At the r2SCAN level, F at the Σ9 (114)[1-10] symmetric tilt grain boundary in fcc Ir (one solute atom per 1.25 nm²) (remark: not checked against measurements; the parted cell's thin grains changed as it relaxed) shows a surface segregation energy from a substitutional site in bulk Ir, solute at its most stable site on either fracture surface (negative if bound) of -4.78 eV.

At the r2SCAN level, interfacial S in the Ir(111)/N-TiN(111) coincidence interface (N-terminated TiN) (1 solute per 1.02 nm², 16:13 surface unit cell match, twist angle 13.9°, TiN strain 0.8% and 0.8%) (remark: not checked against measurements; an idealized interface, with no sites tried inside the TiN) shows a free-surface segregation energy in iridium, solute on the Ir fracture surface, referenced to a bulk substitutional site (negative if bound) of -4.97 eV.

According to r2SCAN, P at the coincidence interface of Ir(111) with Ta-terminated WC-type TaN(0001) (one solute atom per 1.02 nm², matched at 16:13 surface cells, rotated by 13.9°, TaN strained by 2.7% and 2.7%) (remark: not checked against measurements; an idealized interface, with no sites tried inside the TaN; the host has moments that may be an artifact; the conductor would break within itself first) has a free-surface segregation energy in iridium, solute on the Ir fracture surface, referenced to a bulk substitutional site (negative if bound) of -3.56 eV.